CaAl2C2 in P-3m1, holes
functional: r2SCAN + spin-orbit coupling
remark: The undoped crystal's own electrons and holes change the coefficient by 10 μV/K or more up to 10¹⁸ per cm³ at 900 K, and the second set's often at heavier doping and lower temperature too. Those values hang on the gap, and on giving electrons and holes the same relaxation time. r2SCAN usually makes a gap too narrow. HSE06 gives these bands a gap of 1.59 eV
maximum S²σ/τ at room temperature for abs(S) ≥ 100 μV/K: 18 ×10¹⁰ W/(m K² s)

Cd2HgTe3 in Cc, free holes
functional: HSE06 + spin-orbit coupling
maximum S²σ/τ at room temperature: 5.3 ×10¹⁰ W/(m K² s)
maximum S²σ/τ at 600 K: 15 ×10¹⁰ W/(m K² s)
maximum S²σ/τ at 900 K: 28 ×10¹⁰ W/(m K² s)